Simulation summary

HSE06 on r2SCAN+rVV10 geometries gives HfO₂ (polar orthorhombic Pca2₁) doped with La on 12.5% of the cation sublattice and charge-balanced by vacancies on 3.12% of O sites ((001) film, -2% biaxial strain, one Hf₂₈La₄O₆₂ SQS, lowest-barrier unconstrained switching path found, 32 f.u.) (remark: the polar phase is strongly distorted) a calculated band-gap energy (at the transition state) of 5.37 eV.
r²SCAN gives MgZnO2 (Pmc21) with In on 12.5% of the Mg sites (2.6×10²¹ cm⁻³) (ordered alloy, periodic array of neutral dopants, at the undoped r2SCAN lattice, no spin-orbit coupling) (remark: not checked against measurements) a dopant scattering strength for electrons 1.88 eV from the band edge at scattering vector 0.96 Å⁻¹, as rms matrix element times cell volume of 140 eV Å³.